## otherwise H-covered Ge(001)-(2×1) with an in-plane strain of −3.0%, reaction B2H6(g) → BH3* + BH3(g) (dissociative adsorption) at the two atoms of one dimer (bare Ge and bare Ge), slab model with a 2.41 nm² lateral cell
rev-vdW-DF2//r2SCAN+rVV10 results
remark: not checked against measurements
binding energy before reaction (negative if bound): -0.28 eV
energy of the separated products relative to the separated reactants: 1.12 eV
energy of reaction from isolated reactants to isolated products, at the best site identified: 0.86 eV

## β-Si3N4(0001) passivated by 6.0 NH2 and 6.0 NH per nm², etch step (*N)2(*NH)Si(NH2) + FNO(g) → (*N)2(*NH)SiF + NH2(NO)(g) (FNO replacing NH2), periodic surface cell, 1.50 nm² in area
transition-state theory on RPBE//r2SCAN+rVV10 results
remark: r2SCAN+rVV10 missed its lab check on barriers; a lower path may exist
log10 of the pseudo-first-order rate constant in s⁻¹ per free site, from the gas at 1 Torr and 25 °C: -19.8
log10 of the pseudo-first-order rate constant in s⁻¹ per free site, from the gas at 1 Torr and 250 °C: -11.1
log10 of the pseudo-first-order rate constant in s⁻¹ per free site, from the gas at 1 Torr and 600 °C: -6.4

## wurtzite GaN (P63mc), Ga-site vacancy neighboring a N-site vacancy, charge-state-specific ground-state geometry
r2SCAN results
remark: not checked against measurements
lowest principal value of the elastic dipole tensor for q = -1, EF = E_VBM (positive = expansive): -7.7 eV
median eigenvalue of Pij for q = -1 and EF = Ev (positive = lattice expansion): -2.6 eV
P1 in the -1 charge state for EF = Ev (elastic dipole principal values ordered P1 ≥ P2 ≥ P3, positive for dilatation of the crystal): 0.9 eV

## gaseous AsH(OMe), name: hydrido(methoxo)arsenic
binary-encounter-Bethe (BEB) theory on Hartree-Fock orbitals with an ωB97M-V threshold results
remark: not checked against measurements
electron-impact TICS at 10 eV: 0.259 Å²
electron-impact TICS at 12 eV: 0.612 Å²
electron-impact TICS at 15 eV: 1.57 Å²
electron-impact TICS at 20 eV: 3.29 Å²
electron-impact TICS at 30 eV: 5.90 Å²
electron-impact TICS at 50 eV: 7.97 Å²

## gas-phase reaction Al(N(CH3)2)2(dmap) → Al(N(CH3)2)2 + dmap, dmap: 1-dimethylamino-2-propoxide
a collision-limit estimate on r2SCAN-D4//PBE0-D3(BJ) with Lindemann falloff results
remark: not checked against measurements
log₁₀ kub (s⁻¹), upper bound at T = 300 °C and p(N2) = 100 Pa: -25.4

## Si(110) with all other surface sites terminated by H, reaction SiH2CH3* + H* → SiH2* + CH4(g) (elimination from an adsorbed fragment; the group's CH3 leaves with the other site's H) at two bonded surface atoms (Ge-SiH2CH3 and Ge-H), simulation box cross-sectional area: 1.25 nm2
r2SCAN+rVV10 results
remark: its k-points omit Γ, so the gap may be too wide
calculated E_LUMO − E_HOMO of the thin slab before the step (surface states counted): 2.05 eV
calculated band gap of the thin slab at the transition state (surface states included): 1.92 eV

## pristine rhodium (111) substrate, C atom (in CH3; bonded to 3 H, and to 2 Rh of the surface) of reacted SiMe3Cl (split into C2H6Si (on Rh), CH3 (on Rh) and Cl (on Rh)), coverage 1.01 × 10¹⁴ cm⁻²
PBEsol ΔSCF on r2SCAN+rVV10 geometries results
remark: its lab check passed, but had no case like this; other products may be lower
C 1s binding energy (referenced to the Fermi level, calibrated to one measured line): 283.94 eV

## W(110) slab with a CN adsorbate layer, slab area 1.14 × 10⁻¹⁴ cm² per cell
r2SCAN+rVV10//rev-vdW-DF2 results
remark: a forced packing, past saturation
adlayer formation energy per adsorbate at 7.9 nm⁻², from CH4(g), NH3(g) and H2(g): 1.17 eV

## aqueous conversion of [Ga(HO2)3(H2O)2] (trigonal bipyramidal, singlet, ligand bound by 3 O, protonated at O ×3) to [Ga(HO2)3(H2O)3] (octahedral, singlet, ligand bound by 3 O, protonated at O ×3), balanced by liquid water; ligand, in any protonation state: peroxide
ωB97M-V/SMD//B3LYP-D4 with no outer waters results
remark: not checked against measurements
ΔG° at 25 °C: 12.8 kJ/mol

## amorphous SiO2 with 4.1 OH per nm², reaction O-H* + TaCl5 → O-TaCl4* + HCl, 1.45 nm² cell, gas at 10 Pa
transition-state theory on rev-vdW-DF2//r2SCAN+rVV10 results
remark: this method missed its lab check on sticking probabilities; a lower path may exist; one patch of a glass that a learned potential made; the saddle may be that of another motion; the slab has a lower form
log10 of the net rate per site in s⁻¹ at 150 °C, for this reaction in the absence of competing ones: 4.0
log10 of the net rate per site in s⁻¹ at 250 °C, for this reaction in the absence of competing ones: 3.7
log10 of the net rate per site in s⁻¹ at 350 °C, for this reaction in the absence of competing ones: 3.4
log10 of the net rate per site in s⁻¹ at 450 °C, for this reaction in the absence of competing ones: 3.1

## junction of two fcc Cu(111) electrodes with 7.5 O atoms per nm² between them, stack order bottom → top, close-packed atomic rows parallel, both electrodes aligned
LAK + Landauer transport results
remark: the same calculation in r2SCAN missed its lab check on sharp joins of pure metals; an idealized interface
ASR (area-specific resistance): 1.32 fΩ m²
average probability of electron reflection: 59.5 %
G/A (Landauer): 0.4523 ×10¹⁵ S/m²

## amorphous multicomponent oxide with In, Ga and Zn cations in a mole ratio of 1:4:1, 102 O atoms, sample 1, generated by quenching, no defect introduced
r2SCAN results
remark: not checked against measurements; a learned potential made the glass
atom-to-atom spread (1σ) of the initial-state O 1s shift: 0.37 eV
lowest initial-state O 1s core-level shift (CLS) with respect to the mean binding energy: -0.86 eV
maximum ΔEB(O 1s) (initial-state, relative to the atoms' mean): 1.32 eV

## a-SiO2/a-InGaZnO4 stack, Zn atom (bonded to 4 O at 1.94 to 2.00 Å; 4.1 Å from the defect's centre; 3.1 Å into the amorphous InGaZnO4 from the interface) at a Ga vacancy with added H (charge -2; 2.9 Å into the amorphous InGaZnO4 from the interface) in a stack
PBEsol ΔSCF on HSE06 geometries results
remark: atoms' shifts narrowly missed their lab check; one small model of the interface; includes a wider rearrangement of the stack
Zn 2p binding energy shift relative to the average inside the defect-free amorphous InGaZnO4: -0.38 eV
Zn 2p initial-state shift with respect to the average binding energy in the interior of the amorphous InGaZnO4 without the defect: -0.41 eV
Zn 2p binding energy shift arising from final-state effects, relative to the average line inside the amorphous InGaZnO4 in the absence of the defect: 0.03 eV

## monoclinic HfO2 (P21/c), interstitial Co atom, net spin moment: 0 μB for charge -1, 1 μB for charge -2
HSE06 results
remark: a lower electronic state was found; one charge is never the lowest (negative U); one vibration describes it poorly; from an extrapolated curve; such values missed their lab check
dimensionless Huang–Rhys coupling constant S for the defect relaxing in charge state -2 from its charge -1 geometry: 87

## the bcc Mo(110) / I4/mmm Pt2Si(112) junction, listed from the bottom up, matched at 6:2 surface cells, strained by up to 2.9%, each crystal's close-packed rows turned from the last one's by 16°
r2SCAN results
remark: an idealized interface
lower molybdenum net Bader charge per unit area: 3.7 e/nm²
Bader-partitioned net charge per unit area of the upper Pt2Si: -3.7 e/nm²

## non-crystalline In-Zn oxide of metal composition In:Zn = 1:1, H atom (neighbours Zn at 1.71 Å (which has 4 O), In at 2.09 Å (5 O); nearest O at 2.23 and 2.47 Å) with the most spin in its sphere at interstitial H (charge 0; as H on metal; nearest metals Zn at 1.7 Å, In at 2.1 Å, Zn at 2.4 Å, Zn at 2.9 Å and In at 3.0 Å)
LAK on r2SCAN geometries results
remark: a learned potential made the glass; the structure isn't a minimum in HSE06; this form is never the stable one in HSE06
¹H Fermi contact hyperfine coupling: 728 MHz
smallest-magnitude principal value of the ¹H hyperfine tensor: 726 MHz
¹H hyperfine coupling tensor principal component (intermediate in magnitude): 727 MHz
principal value of A(¹H) with the largest magnitude: 731 MHz